First-principles data

formula & space group & theory & mean atomic volume [Å^3/atom] \\
\hline
TlPb6BiNiSi6O21 & P-1 & r2SCAN & 15 \\
tetragonal HgCd$_2$BeTe$_4$ & I$\bar{4}$2m & r²SCAN+rVV10 & 31 \\